First-principles data

r²SCAN run on tetragonal lanthanum scandium aluminum oxide (La2ScAlO) in P4/mmm, tetragonal finished: field gradient Vzz (La) = 2.58 ×10²¹ V/m², field gradient's asymmetry (La) = 0.65, quadrupole coupling size (La) = 12.9 MHz, highest NQR line (La) = 2.63 MHz, field gradient Vzz (Sc) = -7.16 ×10²¹ V/m², field gradient's asymmetry (Sc) = 0.00
r2SCAN+rVV10 run on orthorhombic intermetallic SrAu2Bi4 in Cmmm, orthorhombic finished: interband ε2 (3 eV) = 11, interband ε2 (5 eV) = 7.3
r²SCAN run on orthorhombic lanthanum europium vanadium oxide (LaEu3V4O16) in C222, orthorhombic finished: energy above hull = 4 meV/atom, cohesive energy = 6.16 eV/atom, density = 5.12 g/cm³
r²SCAN run on Pd4Zn2InSn in P4/mmm finished: width of hyperbolic range = 0.00 eV, mean interband ε2 from 800 to 2500 nm = 5.8
r²SCAN run on monoclinic strontium calcium nickel carbide (Sr2Ca2Ni3C5) in C2/m, monoclinic finished: mean Bader basin volume (Sr) = 18.9 Å³, mean Bader basin volume (Ca) = 14.0 Å³, mean Bader basin volume (Ni) = 18.9 Å³, mean Bader basin volume (C) = 15.0 Å³
r2SCAN+U run on tetragonal calcium manganese oxide (Ca4MnO5) in I4/m, tetragonal finished: volume = 13 Å³ per atom
r2SCAN+rVV10 run on C6H12N2O5S in P-1 finished: gap slope with pressure = 10.0 meV/GPa, calculated gap slope with log volume = -0.19 eV, calculated least direct gap slope with log volume = -0.19 eV, hydrostatic bulk modulus = 19.1 GPa
r2SCAN+rVV10 run on KGdMnSe3 in Cmcm finished: net moment = 0.0 μB per atom
r²SCAN run on tetragonal strontium calcium gallium nitride (SrCaGa2N2) in P4mm, tetragonal finished: wavelength (dip in reflectance) = 440 nm, reflectance (dip in reflectance) = 20 %
r²SCAN run on tetragonal intermetallic CuAg2Zn5 in I4/mmm, tetragonal finished: nearest neighbours (Cu–Zn) = 2.59 Å, nearest neighbours (Zn–Zn) = 2.59 Å, nearest neighbours (Ag–Zn) = 2.74 Å
r2SCAN+rVV10 run on monoclinic C2H10F7N2Ta in C2/c, monoclinic finished: energy of formation = -1.5 eV per atom
r²SCAN run on monoclinic strontium tin oxide (Sr2Sn3O8) in C2/m, monoclinic finished: electron mass (along b) = 0.32 m_e, electron mass (at 4° from c) = 0.37 m_e, electron mass (at 4° from the normal to the bc plane) = 0.45 m_e
r²SCAN run on cubic barium strontium iridium oxide (Ba2SrIrO6) in Fm-3m, cubic finished: mean spins with what they induce (Ir) = 2.84 μB
r2SCAN+rVV10 run on ReO3F in P2/c finished: elastic constant (C44) = 10.7 GPa, elastic constant (C55) = 17.7 GPa, elastic constant (C66) = 17.9 GPa, elastic constant (C15) = 1.1 GPa, elastic constant (C25) = 9.0 GPa, elastic constant (C35) = -7.8 GPa
r²SCAN run on monoclinic Sb3O4F in P2/c, monoclinic finished: distance to the next valence band = 0.61 eV
r²SCAN run on hexagonal intermetallic Y2Zn6Sn3 in P-62m, hexagonal finished: unscreened plasma energy of free electrons = 2.58 eV, least unscreened plasma energy over polarisations = 2.47 eV, lowest plasmon = 13.44 eV, sunlight absorbed by an opaque piece = 39 %, daylight through a 10 nm film = 10 %, width of hyperbolic range = 0.00 eV